crystal  space group  case  method  result
ZrNb3C3  R3m  at 3 GPa  DFT-r2SCAN  change in volume -1.318 %
MoNaCsCl$_6$  P312  under biaxial strain of -1.2% in the (0001) plane  DFT (LDA)  net moment 0.22 μB per atom
AlAgSiTe$_3$Se  P1  -  DFT-r2SCAN  mean electron mass 0.55 electron masses
zinc-blende AlP  F-43m  +1% biaxial strain in the (110) plane, other dimensions held  DFT-r2SCAN  energy relative to the unstrained cell 2.763 meV/atom; mean in-plane stress, positive in tension 2.137 GPa